r2SCAN+rVV10 run on LaSb3Se6 (P21/m) finished: Pugh's ratio B/G = 2.39, longitudinal sound velocity = 2.91 km/s, transverse sound velocity = 1.51 km/s, average acoustic velocity = 1.69 km/s, Debye temp. = 164 K, minimum lattice thermal conductivity = 0.35 W m⁻¹ K⁻¹
r²SCAN run on cubic Mg2Ca6N (Fm-3m, cubic) (remark: metallic, and in good metals electrons carry most of the heat) finished: Pugh's ratio B/G = 1.90, longitudinal sound velocity = 5.13 km/s, transverse sound velocity = 2.85 km/s, average acoustic velocity = 3.17 km/s, Debye temp. = 303 K, minimum lattice thermal conductivity = 0.62 W m⁻¹ K⁻¹
r²SCAN run on tetragonal AlFe2Ge (P4/mmm, tetragonal) (remark: metallic, and in good metals electrons carry most of the heat) finished: Pugh's ratio B/G = 1.95, longitudinal sound velocity = 5.07 km/s, transverse sound velocity = 2.80 km/s, average acoustic velocity = 3.12 km/s, Debye temp. = 403 K, minimum lattice thermal conductivity = 1.1 W m⁻¹ K⁻¹
r2SCAN+rVV10 run on hexagonal Cs3TeSe (P-6, hexagonal) finished: Pugh's ratio B/G = 2.33, longitudinal sound velocity = 2.30 km/s, transverse sound velocity = 1.20 km/s, average acoustic velocity = 1.34 km/s, Debye temp. = 111 K, minimum lattice thermal conductivity = 0.20 W m⁻¹ K⁻¹
r²SCAN run on HgCdOSe (Pca21) finished: Pugh's ratio B/G = 4.30, longitudinal sound velocity = 3.17 km/s, transverse sound velocity = 1.34 km/s, average acoustic velocity = 1.51 km/s, Debye temp. = 162 K, minimum lattice thermal conductivity = 0.42 W m⁻¹ K⁻¹
r²SCAN run on Ca6MgGa5 (Cmmm) (remark: metallic, and in good metals electrons carry most of the heat) finished: Pugh's ratio B/G = 1.72, longitudinal sound velocity = 4.52 km/s, transverse sound velocity = 2.58 km/s, average acoustic velocity = 2.87 km/s, Debye temp. = 292 K, minimum lattice thermal conductivity = 0.63 W m⁻¹ K⁻¹
r²SCAN run on orthorhombic Cu10MgCa (Pmmm, orthorhombic) (remark: metallic, and in good metals electrons carry most of the heat) finished: Pugh's ratio B/G = 2.33, longitudinal sound velocity = 5.05 km/s, transverse sound velocity = 2.64 km/s, average acoustic velocity = 2.95 km/s, Debye temp. = 363 K, minimum lattice thermal conductivity = 0.98 W m⁻¹ K⁻¹
r²SCAN run on monoclinic Na2S4O6·2H2O (C2, monoclinic) finished: Pugh's ratio B/G = 1.97, longitudinal sound velocity = 3.91 km/s, transverse sound velocity = 2.15 km/s, average acoustic velocity = 2.40 km/s, Debye temp. = 301 K, minimum lattice thermal conductivity = 0.81 W m⁻¹ K⁻¹
r²SCAN run on orthorhombic CuYCaTe2S (Cmcm, orthorhombic) finished: Pugh's ratio B/G = 1.73, longitudinal sound velocity = 4.20 km/s, transverse sound velocity = 2.40 km/s, average acoustic velocity = 2.67 km/s, Debye temp. = 271 K, minimum lattice thermal conductivity = 0.58 W m⁻¹ K⁻¹
r²SCAN run on tetragonal GaZn3Ba2Ge4 (P-4m2, tetragonal) (remark: metallic, and in good metals electrons carry most of the heat) finished: Pugh's ratio B/G = 1.59, longitudinal sound velocity = 4.17 km/s, transverse sound velocity = 2.44 km/s, average acoustic velocity = 2.70 km/s, Debye temp. = 288 K, minimum lattice thermal conductivity = 0.64 W m⁻¹ K⁻¹
r²SCAN run on MgCdS2 (R3m) finished: Pugh's ratio B/G = 3.17, longitudinal sound velocity = 4.95 km/s, transverse sound velocity = 2.33 km/s, average acoustic velocity = 2.62 km/s, Debye temp. = 271 K, minimum lattice thermal conductivity = 0.64 W m⁻¹ K⁻¹
r2SCAN+rVV10 run on triclinic C4H12O14P2Zn (P-1, triclinic) finished: Pugh's ratio B/G = 1.70, longitudinal sound velocity = 4.81 km/s, transverse sound velocity = 2.76 km/s, average acoustic velocity = 3.07 km/s, Debye temp. = 437 K, minimum lattice thermal conductivity = 1.3 W m⁻¹ K⁻¹
r²SCAN run on tetragonal Nb2CuLaO7Br (P4/mmm, tetragonal) finished: Pugh's ratio B/G = 2.73, longitudinal sound velocity = 6.56 km/s, transverse sound velocity = 3.25 km/s, average acoustic velocity = 3.65 km/s, Debye temp. = 443 K, minimum lattice thermal conductivity = 1.2 W m⁻¹ K⁻¹
r2SCAN+rVV10 run on triclinic C12H9Br2NO2S (P-1, triclinic) finished: Pugh's ratio B/G = 1.97, longitudinal sound velocity = 2.99 km/s, transverse sound velocity = 1.65 km/s, average acoustic velocity = 1.83 km/s, Debye temp. = 241 K, minimum lattice thermal conductivity = 0.68 W m⁻¹ K⁻¹
r²SCAN run on tetragonal Pd12MnSc3 (P4/mmm, tetragonal) (remark: metallic, and in good metals electrons carry most of the heat) finished: Pugh's ratio B/G = 2.80, longitudinal sound velocity = 4.89 km/s, transverse sound velocity = 2.40 km/s, average acoustic velocity = 2.70 km/s, Debye temp. = 322 K, minimum lattice thermal conductivity = 0.87 W m⁻¹ K⁻¹
r²SCAN run on trigonal NbTiBiO6 (P-31c, trigonal) finished: Pugh's ratio B/G = 2.17, longitudinal sound velocity = 6.23 km/s, transverse sound velocity = 3.33 km/s, average acoustic velocity = 3.72 km/s, Debye temp. = 471 K, minimum lattice thermal conductivity = 1.3 W m⁻¹ K⁻¹